First-principles data

Task: estimate the HISS result for Si on Hf's site near the interface of monoclinic HfO2(001) on amorphous SiO2 (5.8 Å into monoclinic HfO<sub>2</sub> from interface 1, site bonded to 7 O) (remark: one site in one model; shallow levels aren't counted; includes a wider rearrangement of the stack).
Answer: favored charge state at E<sub>F</sub> = E<sub>V</sub> of monoclinic HfO<sub>2</sub> 2 e and q<sub>stable</sub> (E<sub>F</sub> at CBM of m-HfO<sub>2</sub>) -2 e